{"formula": "Ta4N5", "sg": "I4/m", "case": "compare: mixture", "xc": "DFT-PBEsol", "volume in PBEsol [Å³ per atom]": 11.01, "formation energy in PBEsol [eV per atom]": -1.261}
{"formula": "MgZnGa4Te8", "sg": "P-4", "xc": "DFT-r2SCAN", "net magnetic moment [μB per atom]": 0.00}
{"formula": "TlCa2V3O10", "sg": "P21/m", "xc": "DFT-HSE06", "volume [Å³ per atom]": 15.9}
{"formula": "RaLa24As23", "sg": "P4/nnc", "xc": "r2SCAN+rVV10", "volume [Å³ per atom]": 26.7}
{"formula": "Na3InN2", "sg": "Ia-3", "xc": "SCAN", "density [g/cm³]": 4.04}
{"formula": "CdZnBe2O4", "sg": "Pc", "case": "carriers: electrons", "xc": "DFT-HSE06", "electron mass in HSE06, in the lightest direction [mₑ]": 0.35, "electron mass in HSE06, in the heaviest direction [mₑ]": 0.41, "assured density-of-states mass of the electrons in HSE06 [mₑ]": 0.37, "complexity factor of the electrons in HSE06": 1, "assured complexity factor of the electrons in HSE06": 1, "least vertical distance from the electrons' band to the next, near its edge, in HSE06, up to 5 eV [eV]": 3.30}
{"formula": "In32Sb2Te15S31", "sg": "Pmm2", "xc": "HSEsol", "volume [Å³ per atom]": 31.5}
{"formula": "La2NdCuAl2O9", "sg": "P2/c", "xc": "DFT-HSE06", "remark": "4f levels left out", "calculated band gap [eV]": 1.87}